First-principles data

DFT (r2SCAN) predicts that Br4 Ge1 K2 (space group C2/m) (remark: without LO-TO splitting) has a highest zone-center phonon frequency of 149 cm-1.